Computed values

With r²SCAN, we obtain for SiO2 in P6222 (remark: doubtful: it includes the strain energy of another functional's geometry) a ΔE relative to P41212 of 5.12 meV/atom. Calculations on cubic SnF<sub>2</sub> in Fm-3m with PET-OMat-S (machine-learned potential) yield a ΔE relative to P41212 of 69.47 meV/atom. With GGA-PBE, we obtain for beta-quartz GeO<sub>2</sub> (remark: doubtful: it includes the strain energy of another functional's geometry) a ΔE relative to P41212 of 55.91 meV/atom.